[PBEsol] YCuBC (P4/nmm, no. 129), (100) surface, 7.1 Å film: work function = 3.56 eV
[PBEsol+D3(BJ)] laurionite-type SrHOI, (010) surface, 10.5 Å film (remark: doubtful: it includes the strain energy of another functional's geometry): surface energy = 0.72 J/m2
[PBEsol] Zr2MoGe2 (P4/mbm, no. 127) (remark: without LO-TO splitting): top optical phonon = 299 cm-1
[HSE06] ordered Ga0.375Al0.625P (R3m, no. 160), neutral V_Ga (site 1 of 3), 48-atom cell: calculated widest gap near the Fermi level = 1.022 eV, calculated gap between filled and empty levels = 0.000 eV
[TASK] KRbSn2SO2 (C2/m): hole mass (harmonic mean over directions) = 0.291 m_e
[r2SCAN] MgZrTa2O8 (P2, no. 3), neutral V_O (site 4 of 4), 24-atom cell: mean outward shift of the defect site's first shell of neighbours = 0.057 Å, largest shift of a host atom = 0.158 Å
[HSE06] In2Te (C2/m, no. 12): density of states within about 0.2 eV of the Fermi level = 0.175 states/eV per atom
[PET-MAD-S 1.6 (machine-learned potential)] BaSr4Ca4 (I4/mmm, no. 139), K_Sr, 1 in 12: substitution energy = 0.46 eV